| Formula | Case | Functional | Remark | Result |
|---|---|---|---|---|
| amorphous HfO2 with 6.7 OH per nm² | reaction [C4H9S]* + HfCp2Cl2 → Cl* + [C4H9S]Hf(C5H5)2Cl (HfCp2Cl2 = dichlorobis(cyclopentadienyl)hafnium) at a full inhibitor layer of butanethiol (bound by BuSH + OH* → C4H9S* + H2O; 3.3 per nm²), 1.19 nm² cell | rev-vdW-DF2//r2SCAN+rVV10 | not checked against measurements; one patch of a glass that a learned potential made; the separated products may be too high | reaction energy (from the separated reactants to the separated products) 0.57 eV |
| CHOH dissociation into CH and OH on the Al-terminated (110) surface of γ-TiAl | - | RPBE//rev-vdW-DF2 | not checked against measurements | reaction energy (each species adsorbed separately) -2.05 eV |
| clean TiN(100) | reaction [C5H7O2]* + Mo(NtBu)2(NMe2)2 → NMe2* + [C5H7O2]Mo(NtBu)2(NMe2)* (Mo(NtBu)2(NMe2)2 = bis(tert-butylimido)bis(dimethylamido)molybdenum) at a full inhibitor layer of acetylacetone (enol) (bound by Hacac → C5H7O2* + ½ H2; 3.4 per nm²), less one molecule per cell,, surface cell area 1.78 nm² | optB88-vdW//r2SCAN+rVV10 | not checked against measurements; other bonds change too | reaction energy (from the separated reactants to the adsorbed products) 0.20 eV |
| the reaction Al(Me-amd)I* → Al(Me-amd)* + I* on Al/Ni-terminated NiAl(110) | Me-amd: N,N'-dimethylacetamidinate | RPBE//rev-vdW-DF2 | this method puts whole depositions too far uphill | reaction energy (each species adsorbed separately) -0.32 eV |